LAK gives SnSi$_5$ (010) in Imm2, orthorhombic (H-terminated 17.8 Å slab) a conduction band minimum below the vacuum level of 3.5 eV.
DFT (LDA) gives wurtzite magnesia (11$\bar{2}$0) (thickness t = 6.6 Å) a conduction band minimum below the vacuum level of 3.0 eV. In the lab, MgO (Fm-3m) shows an electron affinity of 0.85 eV.
PBE+D3(BJ) predicts that ordered Ba$_{0.5}$Sr$_{0.5}$O$_2$ (100) in Pmn2$_1$, orthorhombic (thickness t = 10.1 Å) has a conduction band minimum below the vacuum level of 1.0 eV.
RPBE gives the (001) surface of cotunnite-type SrH2 in Pnma (7.2 Å film) a conduction band minimum below the vacuum level of 1.3 eV.
PBE+D3(BJ) predicts that the (110) surface of LiCuH2 in I-42d (7.5 Å film) has a conduction band minimum below the vacuum level of 2.6 eV.
WC predicts that the (100) surface of Cd2HgTe3 in I-4m2 (4.7 Å film) has a conduction band minimum below the vacuum level of 3.8 eV.
DFT-PBE gives a (001) slab of titania (TiO$_2$) in Pnma, orthorhombic (thickness t = 18.1 Å) a conduction band minimum below the vacuum level of 4.1 eV. In experiments on TiO2 (phase not stated), the electron affinity is 4.1 eV.
HSE06@PBE predicts that wurtzite silicon carbide (10$\bar{1}$0) (H-terminated 10.7 Å slab) has a conduction band minimum below the vacuum level of 1.8 eV.
DFT-PBE gives a (100) slab of scandium aluminate (ScAlO$_3$) in C2/m, monoclinic (thickness t = 10.6 Å) a conduction band minimum below the vacuum level of 4.5 eV.
DFT-PBEsol gives ordered Hg$_{0.5}$Zn$_{0.5}$S (11$\bar{2}$0) in R3m, rhombohedral (thickness t = 7.9 Å) a conduction band minimum below the vacuum level of 4.5 eV.
HSE06@PBE gives a thin (111)-oriented layer of rubidium sulphide (Rb$_2$S) (with a thickness of about 9 Å) a conduction band minimum below the vacuum level of 1.0 eV.
optB88-vdW predicts that the (100) surface of CdSnO3 in C2/m (17.4 Å film) has a conduction band minimum below the vacuum level of 6.3 eV.
DFT-PBEsol predicts that a neutral vacant selenium site (site 1 of 6) in a sheet of Bi$_3$SbSe$_6$ (20-atom host supercell) (remark: doubtful) has a conduction band minimum below the vacuum level of 4.8 eV.
r2SCAN+D3(BJ) predicts that a sheet of InGaS2 in R3m (3 layers) (remark: doubtful) has a conduction band minimum below the vacuum level of 4.1 eV.
DFT-PBEsol predicts that an isolated sheet of ordered W$_{0.5}$Mo$_{0.5}$Te$_{1.25}$Se$_{0.75}$ (remark: doubtful) has a conduction band minimum below the vacuum level of 3.7 eV.
DFT-r2SCAN predicts that the (11-20) surface of MgCdSe2 in R3m (6.5 Å film) has a conduction band minimum below the vacuum level of 3.6 eV.
DFT (LDA) gives ordered Si$_{0.5}$Sn$_{0.5}$ (100) in Imm2, orthorhombic (H-terminated 4.2 Å slab) a conduction band minimum below the vacuum level of 3.1 eV.
DFT-PBE predicts that a sheet of InTe in R3m (2 layers) (remark: doubtful) has a conduction band minimum below the vacuum level of 4.0 eV.
DFT-PBEsol predicts that a sheet of BiSbTe3 has a conduction band minimum below the vacuum level of 4.5 eV.
DFT-PBE predicts that hexagonal germanium oxide (0001) (thickness t = 7.7 Å) has a conduction band minimum below the vacuum level of 5.6 eV.
WC predicts that GaBAsSb (11$\bar{2}$0) in R3m, rhombohedral (thickness t = 3.8 Å) has a conduction band minimum below the vacuum level of 3.9 eV.
HSE06@PBE predicts that InGa$_2$As$_3$ (010) in Cmc2$_1$, orthorhombic (thickness t = 3.5 Å) has a conduction band minimum below the vacuum level of 3.3 eV.
DFT-PBE gives ordered Sn$_{0.25}$Si$_{0.75}$ (11$\bar{2}$0) in P3m1, trigonal (H-terminated 8.1 Å slab) a conduction band minimum below the vacuum level of 3.3 eV.
HSE06@PBE gives a sheet of WMoS4 in Cm (1 layer) a conduction band minimum below the vacuum level of 3.7 eV.